Computed values

Cs2(AsF6)F2 (C2/m) by DFT (r2SCAN) → electron density of states mass 20 m_e, effective density of conduction states at 300 K 2.2e+21 per cm³, distance to the next conduction band of its spin 2.94 eV, distance to the conduction bottom of the other spin 2.94 eV, hole density of states mass 23 m_e, effective density of valence states at 300 K 2.7e+21 per cm³
ordered GaAs<sub>0.75</sub>P<sub>0.25</sub> (#215) by DFT (r2SCAN) → electron density of states mass 0.075 m_e, effective density of conduction states at 300 K 5.2e+17 per cm³, distance to the next conduction band 0.29 eV, hole mass 0.38 m_e, hole density of states mass 1.3 m_e, effective density of valence states at 300 K 3.6e+19 per cm³
NH<sub>4</sub>AlBr<sub>4</sub> (#88) by r²SCAN+rVV10 → electron density of states mass 0.37 m_e, effective density of conduction states at 300 K 5.7e+18 per cm³, distance to the next conduction band 1.62 eV, hole mass 4.9 m_e, hole density of states mass 9.4 m_e, effective density of valence states at 300 K 7.2e+20 per cm³
monoclinic Sr2AgGaF8 (#12) by DFT (r2SCAN) → electron density of states mass 0.67 m_e, effective density of conduction states at 300 K 1.4e+19 per cm³, distance to the next conduction band 2.66 eV, hole mass 5.1 m_e, hole density of states mass 9.9 m_e, effective density of valence states at 300 K 7.9e+20 per cm³
C<sub>11</sub>H<sub>13</sub>N<sub>3</sub>O<sub>8</sub> (#2) by r²SCAN+rVV10 → electron density of states mass 7.1 m_e, effective density of conduction states at 300 K 4.8e+20 per cm³, distance to the next conduction band 0.12 eV, hole mass 4.1 m_e, hole density of states mass 5.7 m_e, effective density of valence states at 300 K 3.4e+20 per cm³
MgPdF<sub>6</sub> (#148) by DFT (r2SCAN) → electron density of states mass 16 m_e, effective density of conduction states at 300 K 1.5e+21 per cm³, distance to the next conduction band 0.06 eV, hole mass 4.4 m_e, hole density of states mass 10 m_e, effective density of valence states at 300 K 8.1e+20 per cm³
Cs<sub>4</sub>HgSb<sub>2</sub> (#166) by r²SCAN+rVV10 → electron density of states mass 0.30 m_e, effective density of conduction states at 300 K 4.2e+18 per cm³, distance to the next conduction band 0.71 eV, hole mass 1.5 m_e, hole density of states mass 2.9 m_e, effective density of valence states at 300 K 1.3e+20 per cm³
rhombohedral KIO3 (R3m) by DFT (r2SCAN) → electron density of states mass 0.89 m_e, effective density of conduction states at 300 K 2.1e+19 per cm³, distance to the next conduction band 0.00 eV, hole mass 0.80 m_e, hole density of states mass 0.77 m_e, effective density of valence states at 300 K 1.7e+19 per cm³